DFT results

Formula; Space group; Functional; Result
Mg2GaSbN4; #31; r2SCAN; "single-axis rms displacement u_rms (Mg, 298 K) 0.072 Å; single-axis rms displacement u_rms (Ga, 298 K) 0.063 Å; single-axis rms displacement u_rms (Sb, 298 K) 0.058 Å; single-axis rms displacement u_rms (N, 298 K) 0.070 Å"
BiNiO(AsO4); #2; r2SCAN+U; "average on-site IFC (Bi) 226 N/m; average on-site IFC (Ni) 185 N/m; average on-site IFC (As) 756 N/m; average on-site IFC (O) 240 N/m"